Computed values

## scandium iodide ScI3 [P6_3/m, no. 176]
DFT-r2SCAN results
lowest optical phonon at the zone centre (negative if imaginary): 21.39 cm⁻¹

## barium cadmium oxide BaCdO2 [P4/mmm, no. 123]
HISS results
lowest optical phonon at the zone centre (negative if imaginary): -207.9 cm⁻¹

## Nb-Cu-Ni-Ga compound Nb8CuNi3Ga12 [R-3m, no. 166]
PET-OMat-S (machine-learned potential) results
lowest optical phonon at the zone centre (negative if imaginary): 90.67 cm⁻¹

## Cu-Ni-Sn compound CuNi7Sn8 [P-3m1, no. 164]
SevenNet-0 (machine-learned potential) results
lowest optical phonon at the zone centre (negative if imaginary): 42.66 cm⁻¹

## thallium cadmium zinc fluoride Tl2CdZnF6 [Fm-3m, no. 225]
DFT-PBEsol results
lowest optical phonon at the zone centre (negative if imaginary): -31.33 cm⁻¹

## ordered Nb2.5Ta0.5W2 [P4/mmm, no. 123]
DFT-HSE06 results
lowest optical phonon at the zone centre (negative if imaginary): 23.96 cm⁻¹

## Pt-Ag-Cu-Al compound PtAg2CuAl4 [P3m1, no. 156]
PET-OMat-S (machine-learned potential) results
lowest optical phonon at the zone centre (negative if imaginary): 15.82 cm⁻¹

## Mn-Al compound Mn5Al6 [Immm, no. 71]
DFT-PBEsol results
lowest optical phonon at the zone centre (negative if imaginary): 95.60 cm⁻¹